DFT results

With optB88-vdW//r2SCAN+rVV10, we obtain for the reaction [C4H9S]* + GaMe3 → Me* + [C4H9S]GaMe2 (GaMe3 = trimethylgallium) at a full inhibitor layer of butanethiol (bound by BuSH + OH* → C4H9S* + H2O; 3.3 per nm²) on amorphous HfO2 surface with an OH density of 6.7 nm⁻² (1.19 nm² surface unit cell) (remark: not checked against measurements; from a constrained structure, not a true saddle; one patch of a glass that a learned potential made; the products lie above the transition state) a ΔE‡ relative to the separated reactants of 0.16 eV.
Calculations on the reaction Mo(CO)6 → Mo(CO)5* + CO at a full inhibitor layer of octylphosphonic acid (bound by OctPO3H2 → OctPO3H2*; 4.5 per nm²) on amorphous Al2O3 surface with an OH density of 7.2 nm⁻² (1.11 nm² surface unit cell) with rev-vdW-DF2//r2SCAN+rVV10 (remark: not checked against measurements; a structure isn't fully relaxed; from a constrained structure, not a true saddle; one patch of a glass that a learned potential made; the reference layer relaxed to a lower form; the slab has a lower form) yield a ΔE‡ relative to the separated reactants of 6.53 eV and an activation barrier relative to the adsorbed state of 6.97 eV.
Calculations on bis(ethylcyclopentadienyl)ruthenium adsorbed on a full inhibitor layer of diethyl sulfide (bound by Et2S → C2H5S* + C2H5*; 2.2 per nm²) on pristine TiN(100) (1.78 nm² surface unit cell) with r2SCAN+rVV10 (remark: not checked against measurements) yield a molecular E_ads, negative for exothermic adsorption of -0.82 eV.
With r2SCAN+rVV10, we obtain for the reaction O-H* + MoO2Cl2 → O-MoO2Cl* + HCl at a full inhibitor layer of phenol (bound by phenol + OH* → C6H5O* + H2O; 4.1 per nm²), less one molecule per cell, on amorphous SiO2 surface with an OH density of 4.1 nm⁻² (1.45 nm² surface unit cell) (remark: one patch of a glass that a learned potential made; the slab has a lower form) a length of the reacting H–Cl bond in the transition-state structure of 1.38 Å, a length of the reacting Mo–O bond in the transition-state structure of 2.06 Å, a length of the reacting O–H bond in the transition-state structure of 1.48 Å and a length of the reacting Mo–Cl bond in the transition-state structure of 2.66 Å.
With r2SCAN+rVV10, we obtain for the reaction [C2H5S]* + Hf(NMe2)4 → NMe2* + [C2H5S]Hf(NMe2)3 (Hf(NMe2)4 = tetrakis(dimethylamido)hafnium) at a full inhibitor layer of diethyl disulfide (bound by Et2S2 → 2 C2H5S*; 2.5 per nm²), less one molecule per cell, on clean (0001) facet of Ru (1.57 nm² surface unit cell) (remark: an unconfirmed saddle) a Bader charge of the reacting Ru atom at the transition state of 0.16 e, a Bader charge of the reacting S atom at the transition state of -0.56 e, a Bader charge of the reacting Hf atom at the transition state of 2.35 e and a Bader charge of the reacting N atom at the transition state of -1.13 e.
Calculations on the reaction Ru(EtCp)2 → Ru(EtCp)* + EtCp* (Ru(EtCp)2 = bis(ethylcyclopentadienyl)ruthenium) at a full inhibitor layer of p-toluidine (bound by toluidine → C7H8N* + ½ H2; 4.0 per nm²) on clean (111) facet of Cu (1.48 nm² surface unit cell) with optB88-vdW//r2SCAN+rVV10 (remark: not checked against measurements; a surface atom is drawn up, over an unknown barrier; from a constrained structure, not a true saddle; the inhibitors move aside, over an unknown barrier) yield a ΔE‡ relative to the separated reactants of 3.05 eV and an activation barrier relative to the adsorbed state of 3.87 eV.
Calculations on the reaction Si(OH)(OtBu)3 → Si(OtBu)3* + OH* (Si(OH)(OtBu)3 = tris(tert-butoxy)(hydroxy)silane) at a full inhibitor layer of aniline (bound by aniline → C6H6N* + ½ H2; 2.7 per nm²) on clean (110) facet of W (1.48 nm² surface unit cell) with rev-vdW-DF2//r2SCAN+rVV10 (remark: not checked against measurements; from a constrained structure, not a true saddle) yield a ΔE‡ relative to the separated reactants of 0.84 eV, an activation barrier relative to the adsorbed state of 1.79 eV and a shift of the transition-state energy by the inhibitor, inhibited less uninhibited surface, each at its best site of 2.35 eV.
With r2SCAN+rVV10, we obtain for the reaction Hf(MeCp)2Me2 → HfC13H17* + CH3* (Hf(MeCp)2Me2 = dimethylbis(methylcyclopentadienyl)hafnium) on amorphous MoO3 with 4.1 OH per nm² (a model of molybdenum's native oxide) (1.46 nm² cell) (remark: its electronic state is in doubt; one patch of a glass that a learned potential made) a lower bound on the magnitude of the imaginary vibrational frequency at the transition state of 593 1/cm.
Calculations on the reaction Mo(PhEt)(PhEt·H)* + H2 → Mo(PhEt·H)(H2)* + PhEt (with the co-reactant's H-H bond parted) on β-Si3N4(0001) with 6.0 OH and 6.0 NH per nm², carrying the product of O-H* + Mo(PhEt)2 → O-Mo(PhEt)(PhEt·H)* (surface cell area 1.50 nm², p = 10 Pa) with transition-state theory on rev-vdW-DF2//r2SCAN+rVV10 (remark: not checked against measurements; a lower path may exist; from a constrained structure, not a true saddle; the adsorbed product is no minimum; the products lie above the transition state; the reference surface relaxed to a lower form; the slab has a lower form; the surface rearranged as it relaxed; with estimated vibrations) yield a lg(r_net / s⁻¹) per site, competing pathways excluded, T = 150 °C of -10.6, a lg(r_net / s⁻¹) per site, competing pathways excluded, T = 250 °C of -8.0, a lg(r_net / s⁻¹) per site, competing pathways excluded, T = 350 °C of -6.3 and a lg(r_net / s⁻¹) per site, competing pathways excluded, T = 450 °C of -5.0.